Simulation summary

Zn transport along the (10-11)/[1-210] symmetric tilt grain boundary in hexagonal close-packed Ru / PBEsol (remark: the same calculation in r2SCAN missed its lab check) / migration barrier of the pair of substitutional Zn and a vacancy on Ru sites (along [1-210]) 1.96 eV / migration barrier of the pair of substitutional Zn and a vacancy on Ru sites (along [10-1-2]) 2.64 eV